First-principles data

Formula & Space group & Case & Functional & Remark & Result \\
\hline
ScGaAl & P6̄m2, hexagonal & - & SCAN & - & density of states N(E) averaged over approximately EF ± 0.2 eV 0.359 states/eV per atom; avg. Fermi velocity vF 5.887 10⁵ m/s \\
RuAl₅ & P3̄m1, trigonal & - & SCAN & - & density of states N(E) averaged over approximately EF ± 0.2 eV 0.416 states/eV per atom \\
Si₄C₃Ge & P4̄3m, cubic & (001) in-plane biaxial strain of +1.5% & PBEsol+D3(BJ) & doubtful: the k-mesh, or the interpolation on it, may be too coarse & density of states N(E) averaged over approximately EF ± 0.2 eV 0.142 states/eV per atom \\
LaYAl₂ & P4/mmm, tetragonal & - & rMS-RPBEl & - & density of states N(E) averaged over approximately EF ± 0.2 eV 0.400 states/eV per atom \\
LuSc₂S₄ & C2/m, monoclinic & - & rev-vdW-DF2 & - & density of states N(E) averaged over approximately EF ± 0.2 eV 0.306 states/eV per atom \\
rutile MoO₂ & P4₂/mnm, tetragonal & shear strain of +2.4% between the [110] and [001] directions & HSE06 hybrid DFT & - & density of states N(E) averaged over approximately EF ± 0.2 eV 0.074 states/eV per atom; DOS spin polarization near EF 100 %; highest spin magnetic moment among all atomic sites 1.355 μ_B; E(ε) − E(0) 2.136 meV per atom; shear stress τ 2.539 GPa \\
PtCd₂ & Fm3̄m, cubic & - & SCAN & - & density of states N(E) averaged over approximately EF ± 0.2 eV 0.289 states/eV per atom; avg. Fermi velocity vF 10.92 10⁵ m/s \\
SrCoSi₆ & P4/mmm, tetragonal & - & WC & - & density of states N(E) averaged over approximately EF ± 0.2 eV 0.275 states/eV per atom \\
C₂Si₃ & Imm2, orthorhombic & - & TASK & - & density of states N(E) averaged over approximately EF ± 0.2 eV 0.257 states/eV per atom \\
TaPd₂Pt & P4/mmm, tetragonal & - & MS-B86bl & - & density of states N(E) averaged over approximately EF ± 0.2 eV 1.375 states/eV per atom; avg. Fermi velocity vF 2.290 10⁵ m/s \\
TiAu₄Al & Cmmm, orthorhombic & - & HSE06 hybrid DFT & - & density of states N(E) averaged over approximately EF ± 0.2 eV 0.174 states/eV per atom \\
MoRu₂ & P6₃/mmc, hexagonal & - & r2SCAN meta-GGA & - & density of states N(E) averaged over approximately EF ± 0.2 eV 0.910 states/eV per atom; intraband plasma frequency ωp (isotropic average) 6.929 eV; bare in-plane plasma frequency ωp,ab 7.174 eV; Drude plasma energy ħω_p along the c axis 6.411 eV; ⟨ρλ⟩ (orientational average) 5.980 10⁻¹⁶ Ω m²; basal-plane resistivity scaling figure of merit (ρ0λ) 5.536 10⁻¹⁶ Ω m² \\